First-principles data

Fe7Pt in Cmmm, -1% biaxial strain in the (010) plane by DFT-PBEsol → average DOS within approximately ±0.2 eV of the Fermi level 0.924 states/eV per atom, DOS spin polarization near E_F 13.49 %, highest spin magnetic moment among all atomic sites 2.548 Bohr magnetons, average in-plane normal stress (+ tensile, − compressive) -4.434 GPa
Co7Ir in I4/mmm by DFT-r2SCAN → average DOS within approximately ±0.2 eV of the Fermi level 0.918 states/eV per atom, DOS spin polarization near E_F -68.22 %, highest spin magnetic moment among all atomic sites 2.012 Bohr magnetons
Zr2AgAuHg4 in Amm2 by DFT-PBEsol → average DOS within approximately ±0.2 eV of the Fermi level 0.560 states/eV per atom
MgAuP in P63/mmc by DFT (LDA) → average DOS within approximately ±0.2 eV of the Fermi level 0.216 states/eV per atom
PdNi3Ge2 in P4mm by mBEEF → average DOS within approximately ±0.2 eV of the Fermi level 0.192 states/eV per atom
Ba2Pt4GeSb3 in P-4m2, +2.4% biaxial strain in the (110) plane by LAK (remark: doubtful) → average DOS within approximately ±0.2 eV of the Fermi level 0.534 states/eV per atom
Hf4CrFe3 in P4/mmm by r2SCAN-L → average DOS within approximately ±0.2 eV of the Fermi level 0.553 states/eV per atom, DOS spin polarization near E_F -59.09 %, highest spin magnetic moment among all atomic sites 1.675 Bohr magnetons
PtPdAgIn in Pmmm by optPBE-vdW → average DOS within approximately ±0.2 eV of the Fermi level 0.217 states/eV per atom
TiTaGaC in P-3m1, on the lattice of HfTaGaC by WC → average DOS within approximately ±0.2 eV of the Fermi level 0.340 states/eV per atom
La4SnSe3 in I4/mmm by DFT-PBEsol → average DOS within approximately ±0.2 eV of the Fermi level 0.443 states/eV per atom
Si2C3 in Imma, +2.4% biaxial strain in the (010) plane, other dimensions held by r2SCAN+D3(BJ) (remark: doubtful: the k-mesh, or the interpolation on it, may be too coarse) → average DOS within approximately ±0.2 eV of the Fermi level 0.214 states/eV per atom
Co3Pd2Pt3 in P3m1 by AM05 → average DOS within approximately ±0.2 eV of the Fermi level 1.063 states/eV per atom, DOS spin polarization near E_F -59.04 %, highest spin magnetic moment among all atomic sites 1.972 Bohr magnetons
Ti4Al3 in P6/mmm by DFT-HSE06 → average DOS within approximately ±0.2 eV of the Fermi level 0.388 states/eV per atom, VRH shear modulus G 105.6 GPa, polycrystalline Young's modulus (Hill) 247.0 GPa, elastic stiffness coefficient c11 280.8 GPa, elastic stiffness coefficient c12 43.49 GPa, elastic stiffness coefficient c13 61.91 GPa
BaRhCoSn2 in P4/nmm, on the lattice of BaRhIrSn2 by DFT-PBEsol (remark: doubtful) → average DOS within approximately ±0.2 eV of the Fermi level 0.886 states/eV per atom
Sc4GaC2Bi in P-6m2 by r2SCAN+rVV10 → average DOS within approximately ±0.2 eV of the Fermi level 0.271 states/eV per atom
CaAuBi in P4/nmm by DFT (LDA) → average DOS within approximately ±0.2 eV of the Fermi level 0.264 states/eV per atom